[r2SCAN with semicore states] amorphous InGaZnO4 (cooled at 3 K/ps), O atom (bonded to 1 In, 1 Ga and 1 Zn at 1.83 to 2.14 Å), defect-free, quenched sample 1 (remark: such values missed their lab check; a learned potential made the glass): nuclear quadrupole coupling constant C_Q of ¹⁷O = 5.55 MHz